First-principles data

The (10-10) surface of Pb2SnSeTe2 (P-3m1) (7.8 Å film) was studied in HSE06, where its electron affinity equals 3.97 eV.